First-principles data

compound, symmetry, system, functional, remark, defect formation enthalpy ΔHf [eV]
4H-ZnS, P63mc, "neutral Zn vacancy (site 1 of 2), under +1.6% of biaxial strain in the (0001) plane, 32-atom cell, Zn-rich", PET-OMat-S (machine-learned potential), -, 3.90
HfSnS4, #164, "neutral S-site vacancy (next to 3 Sn), 24-atom supercell, elemental reference states", MACE-MPA-0+D3(BJ) (machine-learned potential), -, 1.94
B1 magnesium sulfide, -, "neutral interstitial Cu atom, Mg-rich case, periodic cell with 32 atoms", MACE-MPA-0 (machine-learned potential), -, 2.24
Si6GeC5, #157, "neutral Ge on the C site (site 1 of 2), 36-atom supercell, elemental reference states", SevenNet-l3i5+D3(BJ) (machine-learned potential), -, 3.54
ZrTiNO, #160, "neutral Zr-site vacancy, 28-atom supercell, elemental reference states", DFT (PBEsol), -, 0.99
ordered Sn0.4Si0.6C, #8, "neutral Si on the Sn site (site 1 of 2), 30-atom supercell, elemental reference states", SevenNet-0 (machine-learned potential), -, -2.10
Al4GeSiS10, #31, "neutral S-site vacancy (site 5 of 8), 32-atom supercell, elemental reference states", DFT (PBEsol), doubtful: it includes the strain energy of another functional's geometry, 3.18
TiPtPd2Si4, #6, "neutral Si on the Pd site (11-fold site), 32-atom supercell, elemental reference states", MS2, doubtful: it includes the strain energy of another functional's geometry, 1.57
ordered Ge0.1875Si0.8125, #8, "neutral interstitial H atom, Ge-rich case, periodic cell with 32 atoms", DFT-LDA, doubtful: it includes the strain energy of another functional's geometry, 1.12
CuAu-ordered silver indium selenide, #115, "neutral Ag on the In site, 32-atom supercell, elemental reference states", SevenNet-l3i5+D3(BJ) (machine-learned potential), -, 2.22
Na3CaYSe4, #215, "neutral Y-site vacancy, 36-atom supercell, elemental reference states", PET-OMat-S (machine-learned potential), -, 7.55
GeSi2, C2/m, "neutral Si vacancy (site 3 of 4), 72-atom cell, Ge-rich", MACE-MPA-0 (machine-learned potential), -, 2.01
PbHgSTe, #160, "neutral S-site vacancy, 32-atom supercell, elemental reference states", PET-MAD-S 1.6 (machine-learned potential), -, 0.75
rock-salt InN, Fm-3m, "neutral In vacancy, 32-atom cell, In-rich", PET-OMat-S (machine-learned potential), -, 3.20
ordered AlP0.25As0.75, #38, "neutral As-site vacancy (site 2 of 2), 32-atom supercell, elemental reference states", PBE+D3(BJ), doubtful: it includes the strain energy of another functional's geometry, 4.01
Ti2HfCN2, #156, "neutral Hf-site vacancy, 24-atom supercell, elemental reference states", DFT-LDA, doubtful: it includes the strain energy of another functional's geometry, 5.89